Computed values

Task: estimate the PBEsol on rescaled r2SCAN geometries result for a free-standing wire, 0.6 nm across and running along [100], of cobalt disilicide (CoSi2) (Fm-3m, No. 225) (12 atoms per unit cell, composition Co4Si8) (remark: not checked against measurements; partly reconstructed from the ideal cut).
Answer: excess energy over the bulk crystal (0 K) 1.172 eV/atom and excess energy per nominal surface area (0 K) 2.25 J/m²

Q: What does scalar-relativistic r2SCAN give for an isolated pair of neutral Ni and Mo atoms (lowest electronic state found, spin-unrestricted)?
A: The net number of unpaired spins (0.6 Å apart) is 4, the net number of unpaired spins (0.7 Å apart) is 4, the net number of unpaired spins (0.8 Å apart) is 4, the net number of unpaired spins (0.9 Å apart) is 4, the net number of unpaired spins (1 Å apart) is 4 and the net number of unpaired spins (1.1 Å apart) is 4.

Task: estimate the HSE06 on r2SCAN geometries result for a Ga atom (neighbours O at 1.87, 1.90, 1.94 and 2.08 Å; H at 1.69 Å; nearest metal Ga at 2.85 Å; 1.69 Å from the defect) at interstitial H (charge -1; as H on metal; nearest metals Ga at 1.7 Å, Ga at 1.8 Å, Ga at 3.2 Å, Ga at 3.3 Å and Ga at 3.6 Å) in amorphous Ga-Zn oxide (Ga:Zn = 2:1) (remark: such values missed their lab check; a learned potential made the glass; usually not the lowest form at this charge; includes a lasting rearrangement of the glass).
Answer: quadrupole coupling C_Q of ⁷¹Ga -11.7 MHz and field-gradient asymmetry η 0.70

Q: What does r2SCAN give for the 10 non-hydroxyl O atoms (those within 4 Å of the defect) at interstitial H (charge -1; as a hydroxyl; nearest metals Ga at 2.3 Å, Zn at 2.4 Å, Zn at 2.5 Å, Zn at 2.6 Å and Zn at 2.6 Å) in amorphous indium gallium zinc oxide with an atomic ratio of In:Ga:Zn = 1:3:6 (remark: not checked against measurements; a learned potential made the glass; metals trap two of the electrons, and in HSE06 such forms are almost never as stable as charge +1; includes a lasting rearrangement of the glass; without the cell's charged background, about 0.2 eV higher per unit of positive charge)?
A: The mean initial-state O 1s binding-energy shift (relative to the same atoms without the defect) is -0.19 eV.

Q: What does HISS give for interstitial hydrogen near the interface between amorphous Al2O3 and the underlying amorphous In3GaZn2O8 (d = 5.3 Å from interface 1 into a-In3GaZn2O8, bonding: 1 O (q = +1), 1 In + 1 Zn (q = -1)) (remark: one site in one model; shallow levels aren't counted)?
A: The stable charge across the gap of amorphous In3GaZn2O8 is 1 e.

Q: What does LAK on r2SCAN geometries give for an In atom (neighbours O at 2.06, 2.09, 2.13, 2.19 and 2.34 Å; nearest metal Zn at 3.13 Å; 4.54 Å from the defect) at an O vacancy (charge +1; the missing O was bonded to 2 In and 2 Zn; nearest metals Zn at 2.0 Å, Zn at 2.0 Å, In at 2.5 Å, In at 2.7 Å and Zn at 2.8 Å) in amorphous indium gallium zinc oxide with an atomic ratio of In:Ga:Zn = 5:1:3 (remark: not checked against measurements; a learned potential made the glass; it may ionize in a larger cell; the isotropic part lacks core polarization; this form is never the stable one in HSE06)?
A: The isotropic ¹¹⁵In hyperfine coupling is 101 MHz, the principal ¹¹⁵In hyperfine value (smallest in size) is 99.0 MHz, the principal ¹¹⁵In hyperfine value (middle in size) is 99.0 MHz and the principal ¹¹⁵In hyperfine value (largest in size) is 104 MHz.

Q: What does RPBE//rev-vdW-DF2 give for the reaction cyclo[C(CH3)CH2CH2CH2CH]* → cyclo[C(CH3)CH2CH2CHCH]* + H* on Ir(211) (remark: not checked against measurements)?
A: The reaction energy (each species adsorbed separately) is -0.62 eV.

Q: What does r2SCAN give for Mo (Im-3m) (under a constant hydrostatic pressure of 4 GPa, in tension along [111], other stresses relaxed, stress and strain counted from the hydrostatic state)?
A: The transverse strain (along [1-10], at 15% tensile strain) is -4.3 %, the transverse strain (along [1-10], at 17.5% tensile strain) is -4.9 %, the transverse strain (along [1-10], at 20% tensile strain) is -5.5 %, the transverse strain (along [1-10], at 22.5% tensile strain) is -6.0 %, the transverse strain (along [1-10], at 25% tensile strain) is -6.7 % and the transverse strain (along [1-10], at 27.5% tensile strain) is -7.4 %.

Q: What does CCSD(T)//ωB97X-D3(BJ) give for the gas-phase ion-pair formation e⁻ + Ca(allyl)2 → Ca(allyl)⁺ + allyl⁻ + e⁻ (remark: not checked against measurements)?
A: The thermochemical threshold energy at 0 K is 7.41 eV.

Q: What does ωB97M-V//ωB97X-D3(BJ) give for the reactant complex of the gas-phase oxidative addition Ir(C2H4)Cp + HCl → IrH(C2H4)CpCl (singlet) (remark: not checked against measurements)?
A: The enthalpy at 298 K relative to the separated reactants is -51.6 kJ/mol.

Q: What does r2SCAN+rVV10 give for the reaction BuSH → C4H9S* + H* (by C-H scission; BuSH = butanethiol) on clean TiSi2(001) with the C54 structure (surface cell area 1.57 nm²) (remark: not checked against measurements; other bonds change too; the slab has a lower form)?
A: The reaction energy (from the separated reactants to the adsorbed products) is -0.66 eV.

Q: What does r2SCAN give for In-Nb co-doped m-ZrO2 (P21/c), 3.12 cat% In and 3.12 cat% Nb (relaxed lattice parameters and positions (zero stress), one Zr30InNbO64 SQS, no configurational averaging) (remark: not checked against measurements)?
A: The mean optical permittivity is 4.89.

Q: What does ωB97X-D3(BJ) give for the transition state of the gas-phase ligand exchange Cu(acac)2 + AlH(CH3)2 → CuH(acac) + Al(acac)(CH3)2 (doublet path, step 2 of 2; acac: acetylacetonate)?
A: The magnitude of the imaginary frequency is 75 cm-1, the Cu-Al distance (additional bond between the two reactants) is 2.81 Å, the Cu-Al Mayer bond order (additional bond between the two reactants) is 0.28, the total Hirshfeld charge on the first reactant's atoms is 0.21 e and the net spin population on the first reactant's atoms is 0.86.

Task: estimate the scalar-relativistic r2SCAN result for a single gas-phase pair of neutral Ni and Ta atoms (μ < 0 if Ta is δ−, lowest-energy electronic solution found).
Answer: dipole moment (0.35 Å apart) -0.09 D, dipole moment (0.4 Å apart) 0.52 D, dipole moment (0.45 Å apart) 0.65 D, dipole moment (0.5 Å apart) 0.60 D, dipole moment (0.6 Å apart) 4.43 D and dipole moment (0.7 Å apart) 3.48 D

Q: What does r2SCAN with HSE06 band edges + a polaron self-interaction correction give for the point defect Nb_Ti in rutile (titanium dioxide) (remark: such peaks were too low in GaN; this method missed its lab check on levels)?
A: The emission peak if radiative (hole capture at charge 0) is 2.55 eV.

Q: What does r2SCAN give for an O dangling bond (backed by one Ge) near the interface of GeO2 on Ge(001) (model 2) (4.3 Å into the amorphous GeO2 from interface 2) (remark: one site in one model; shallow levels aren't counted)?
A: The stable charge across the gap of Ge is -1 e.